Ba4Ta2O9 (P321) (temperature: 300) was studied in Boltzmann equation in r²SCAN, where its average κ_L (r2SCAN, 300 K) equals 1.5 W m-1 K-1, its lattice contribution to the thermal conductivity along the least conducting axis at 300 K, calculated by solving the BTE with the r²SCAN functional equals 1.45 W m-1 K-1, its ratio of largest to smallest principal lattice thermal conductivity at 300 K from the phonon Boltzmann equation at the r²SCAN level equals 1.07, its mean relative phonon linewidth at 300 K (BTE, r2SCAN) equals 3.76 % and its proportion of κ_L due to wave-like phonon tunnelling at 300 K (Boltzmann equation, r2SCAN) equals 28.58 %.
tetragonal In3AlP4 (I-42m) (temperature: 300) was studied in Boltzmann equation in r²SCAN, where its average κ_L (r2SCAN, 300 K) equals 35.0 W m-1 K-1, its lattice contribution to the thermal conductivity along the least conducting axis at 300 K, calculated by solving the BTE with the r²SCAN functional equals 33.72 W m-1 K-1, its ratio of largest to smallest principal lattice thermal conductivity at 300 K from the phonon Boltzmann equation at the r²SCAN level equals 1.06, its mean relative phonon linewidth at 300 K (BTE, r2SCAN) equals 0.57 % and its proportion of κ_L due to wave-like phonon tunnelling at 300 K (Boltzmann equation, r2SCAN) equals 0.15 %.
Within Boltzmann equation in r²SCAN, triclinic Cu2ZnSnTe3Se (P1) (temperature: 300) is found to have an average κ_L (r2SCAN, 300 K) of 7.24 W m-1 K-1, a lattice contribution to the thermal conductivity along the least conducting axis at 300 K, calculated by solving the BTE with the r²SCAN functional of 6.76 W m-1 K-1, a ratio of largest to smallest principal lattice thermal conductivity at 300 K from the phonon Boltzmann equation at the r²SCAN level of 1.11, a mean relative phonon linewidth at 300 K (BTE, r2SCAN) of 1.54 % and a proportion of κ_L due to wave-like phonon tunnelling at 300 K (Boltzmann equation, r2SCAN) of 1.19 %.
MgGa2SnN4 (Pmn21) (temperature: 300) was studied in Boltzmann equation in r²SCAN, where its average κ_L (r2SCAN, 300 K) equals 59.0 W m-1 K-1, its lattice contribution to the thermal conductivity along the least conducting axis at 300 K, calculated by solving the BTE with the r²SCAN functional equals 56.80 W m-1 K-1, its ratio of largest to smallest principal lattice thermal conductivity at 300 K from the phonon Boltzmann equation at the r²SCAN level equals 1.10, its mean relative phonon linewidth at 300 K (BTE, r2SCAN) equals 0.42 % and its proportion of κ_L due to wave-like phonon tunnelling at 300 K (Boltzmann equation, r2SCAN) equals 0.21 %.
trigonal LaGaTeO6 (P312) (temperature: 300) was studied in Boltzmann equation in r²SCAN, where its average κ_L (r2SCAN, 300 K) equals 7.56 W m-1 K-1, its lattice contribution to the thermal conductivity along the least conducting axis at 300 K, calculated by solving the BTE with the r²SCAN functional equals 6.90 W m-1 K-1, its ratio of largest to smallest principal lattice thermal conductivity at 300 K from the phonon Boltzmann equation at the r²SCAN level equals 1.14, its mean relative phonon linewidth at 300 K (BTE, r2SCAN) equals 1.47 % and its proportion of κ_L due to wave-like phonon tunnelling at 300 K (Boltzmann equation, r2SCAN) equals 2.95 %.
Ca2Fe2N3 (C2/m) was studied in Boltzmann equation in r²SCAN (remark: without scattering by spins), where its average κ_L (r2SCAN, 300 K) equals 7.84 W m-1 K-1.
orthorhombic LaGeH (Pnma) (temperature: 300) was studied in Boltzmann equation in r²SCAN (remark: without scattering by electrons; metallic, and in good metals electrons carry most of the heat; the lattice part leaves out scattering by electrons, so may be too high), where its average κ_L (r2SCAN, 300 K) equals 7.89 W m-1 K-1, its lattice contribution to the thermal conductivity along the least conducting axis at 300 K, calculated by solving the BTE with the r²SCAN functional equals 4.82 W m-1 K-1 and its ratio of largest to smallest principal lattice thermal conductivity at 300 K from the phonon Boltzmann equation at the r²SCAN level equals 2.42.
cubic Mg2Ge3O8 (P4_332) (temperature: 300) was studied in Boltzmann equation in r²SCAN, where its average κ_L (r2SCAN, 300 K) equals 12.23 W m-1 K-1, its lattice contribution to the thermal conductivity along the least conducting axis at 300 K, calculated by solving the BTE with the r²SCAN functional equals 12.23 W m-1 K-1, its ratio of largest to smallest principal lattice thermal conductivity at 300 K from the phonon Boltzmann equation at the r²SCAN level equals 1.00, its mean relative phonon linewidth at 300 K (BTE, r2SCAN) equals 1.34 % and its proportion of κ_L due to wave-like phonon tunnelling at 300 K (Boltzmann equation, r2SCAN) equals 5.31 %.
tetragonal Cd3BeTe4 (I-42m) (temperature: 300) was studied in Boltzmann equation in r²SCAN, where its average κ_L (r2SCAN, 300 K) equals 4.3 W m-1 K-1, its lattice contribution to the thermal conductivity along the least conducting axis at 300 K, calculated by solving the BTE with the r²SCAN functional equals 3.81 W m-1 K-1, its ratio of largest to smallest principal lattice thermal conductivity at 300 K from the phonon Boltzmann equation at the r²SCAN level equals 1.20, its mean relative phonon linewidth at 300 K (BTE, r2SCAN) equals 1.10 % and its proportion of κ_L due to wave-like phonon tunnelling at 300 K (Boltzmann equation, r2SCAN) equals 1.90 %.
tetragonal CuCd2BSe4 (I-4) (temperature: 300) was studied in Boltzmann equation in r²SCAN, where its average κ_L (r2SCAN, 300 K) equals 2.92 W m-1 K-1, its lattice contribution to the thermal conductivity along the least conducting axis at 300 K, calculated by solving the BTE with the r²SCAN functional equals 2.47 W m-1 K-1, its ratio of largest to smallest principal lattice thermal conductivity at 300 K from the phonon Boltzmann equation at the r²SCAN level equals 1.27, its mean relative phonon linewidth at 300 K (BTE, r2SCAN) equals 2.53 % and its proportion of κ_L due to wave-like phonon tunnelling at 300 K (Boltzmann equation, r2SCAN) equals 3.81 %.
Within Boltzmann equation in r²SCAN, cubic spinel cadmium indate (temperature: 300) is found to have an average κ_L (r2SCAN, 300 K) of 16.56 W m-1 K-1, a lattice contribution to the thermal conductivity along the least conducting axis at 300 K, calculated by solving the BTE with the r²SCAN functional of 16.56 W m-1 K-1, a ratio of largest to smallest principal lattice thermal conductivity at 300 K from the phonon Boltzmann equation at the r²SCAN level of 1.00, a mean relative phonon linewidth at 300 K (BTE, r2SCAN) of 1.42 % and a proportion of κ_L due to wave-like phonon tunnelling at 300 K (Boltzmann equation, r2SCAN) of 3.22 %.
Within Boltzmann equation in r²SCAN, rhombohedral Ca4ZnO5 (R-3m) (temperature: 300) is found to have an average κ_L (r2SCAN, 300 K) of 2.8 W m-1 K-1, a lattice contribution to the thermal conductivity along the least conducting axis at 300 K, calculated by solving the BTE with the r²SCAN functional of 1.47 W m-1 K-1, a ratio of largest to smallest principal lattice thermal conductivity at 300 K from the phonon Boltzmann equation at the r²SCAN level of 2.40, a mean relative phonon linewidth at 300 K (BTE, r2SCAN) of 6.70 % and a proportion of κ_L due to wave-like phonon tunnelling at 300 K (Boltzmann equation, r2SCAN) of 21.00 %.
rhombohedral Li2Ga7 (R3m) (temperature: 300) was studied in Boltzmann equation in r²SCAN, where its average κ_L (r2SCAN, 300 K) equals 1.33 W m-1 K-1, its lattice contribution to the thermal conductivity along the least conducting axis at 300 K, calculated by solving the BTE with the r²SCAN functional equals 1.29 W m-1 K-1, its ratio of largest to smallest principal lattice thermal conductivity at 300 K from the phonon Boltzmann equation at the r²SCAN level equals 1.04, its mean relative phonon linewidth at 300 K (BTE, r2SCAN) equals 5.28 % and its proportion of κ_L due to wave-like phonon tunnelling at 300 K (Boltzmann equation, r2SCAN) equals 20.83 %.
Within Boltzmann equation in r²SCAN, orthorhombic Na3CuO2 (Ibam) (temperature: 300) is found to have an average κ_L (r2SCAN, 300 K) of 3.84 W m-1 K-1, a lattice contribution to the thermal conductivity along the least conducting axis at 300 K, calculated by solving the BTE with the r²SCAN functional of 3.55 W m-1 K-1, a ratio of largest to smallest principal lattice thermal conductivity at 300 K from the phonon Boltzmann equation at the r²SCAN level of 1.20, a mean relative phonon linewidth at 300 K (BTE, r2SCAN) of 3.14 % and a proportion of κ_L due to wave-like phonon tunnelling at 300 K (Boltzmann equation, r2SCAN) of 9.57 %.
monoclinic Ag2NiF6 (P2_1/c) (temperature: 300) was studied in Boltzmann equation in r²SCAN (remark: without scattering by electrons or spins), where its average κ_L (r2SCAN, 300 K) equals 1.94 W m-1 K-1, its lattice contribution to the thermal conductivity along the least conducting axis at 300 K, calculated by solving the BTE with the r²SCAN functional equals 1.34 W m-1 K-1 and its ratio of largest to smallest principal lattice thermal conductivity at 300 K from the phonon Boltzmann equation at the r²SCAN level equals 1.80.
tetragonal Cr2SiO5 (I4_1/amd) (temperature: 300) was studied in Boltzmann equation in r²SCAN (remark: without scattering by spins), where its average κ_L (r2SCAN, 300 K) equals 28.29 W m-1 K-1, its lattice contribution to the thermal conductivity along the least conducting axis at 300 K, calculated by solving the BTE with the r²SCAN functional equals 15.57 W m-1 K-1 and its ratio of largest to smallest principal lattice thermal conductivity at 300 K from the phonon Boltzmann equation at the r²SCAN level equals 2.23.